Calculated properties

Compound, Space group, System, Theory, Remark, Result
TiTaC2, "P4/mmm, #123", -, PET-OMat-S (machine-learned potential), -, ΔHf -0.8 eV/atom
GdNi2Ge2, I4/mmm, -, DFT-PBE, -, ΔHf -0.7 eV/atom
AuCuSn2, "P-3m1, #164", "(10-10) in-plane biaxial strain of +3%, no out-of-plane cell relaxation", DFT-PBEsol, -, "density of states N(E) averaged over approximately EF ± 0.2 eV 0.345 states/eV per atom; average Fermi velocity 10.95 10⁵ m/s; elastic strain energy 20.60 meV/atom; average in-plane normal stress (+ tensile, − compressive) 5.174 GPa"
PbTaNb2O6, Amm2, -, SevenNet-l3i5 (machine-learned potential), without LO-TO splitting, ω_max(Γ) 614 cm-1